First-principles data

Task: estimate the r2SCAN+rVV10 result for bare NiAl(110) following fluorine adsorption, 17.3 × 10¹⁴ cm⁻² F added (0.92 nm² surface cell) (remark: a rebuilt layer, which a real surface needn't reach; from a provisional projection).
Answer: ICOHP before modification, averaged over the intact back bonds between Ni and lifted surface Al bound to 4 added F -1.63 eV and mean post-modification ICOHP of the unbroken back bonds to nickel for a lifted surface aluminum atom bonded to 4 of the added fluorine atoms -1.96 eV